SrCu4P3 (space group P4/mmm)
functional: r2SCAN with the coupling to phonons
Sommerfeld constant from r2SCAN with any spin-orbit coupling correction included: 6.67 mJ/(mol K²)